Computed values

1. MgCaRb2Sb2 (space group P-4m2), neutral rubidium vacancy defect, periodic cell with 24 atoms: WC (remark: doubtful) net spin magnetic moment per cell 0.418 Bohr magnetons, largest local spin magnetic moment μ_spin 0.031 Bohr magnetons